aqueous [TiF₅(H₂O)]²⁻ ion, octahedral coordination, spin doublet by ωB97M-V/SMD//B3LYP-D4 with no outer waters -> intrinsic atomic orbital charge on Ti 1.44 e, mean intrinsic atomic orbital charge per F ligand -0.71 e, intrinsic atomic orbital charge on the water ligand 0.11 e, intrinsic atomic orbital charge on the most positive H 0.424 e, spin population on Ti 0.94